Calculated properties

PBEsol on HSE06 geometries predicts that tantalum at an interstitial site in diamond cubic Si (Fd-3m) (charge +2, spin 3/2, about Td symmetry, nucleus: Si with 4 Si at 2.34 to 2.44 Å and 1 Ta at 2.49 Å, 2.49 Å from the atom with the most spin, mean of 4 alike) (remark: sensitive to the k-mesh) has an atomic spin population (Voronoi partitioning) of 0.068 electrons.

r²SCAN on HSE06 geometries predicts that an arsenic dopant on a silicon site complexed with oxygen at an interstitial site in 4H-SiC (P63mc) (4H polytype, charge 0, spin 1/2, on the quasi-cubic site of Si, about C1 symmetry, nucleus: C with 4 Si at 1.88 to 1.90 Å, 3.52 Å from the atom with the most spin) (remark: this charge is never the stable one; probably depends on the cell's size) has an atomic spin population (Voronoi partitioning) of 0.007 electrons.